First-principles data

[HISS] Na2Ga2O2SSe (No. 6), +2% equibiaxial strain in (001), other strain components zero: calculated band gap = 3.98 eV
[DFT (PBEsol)] Fe2NiSi (Imm2): volume = 10.8 Å³/atom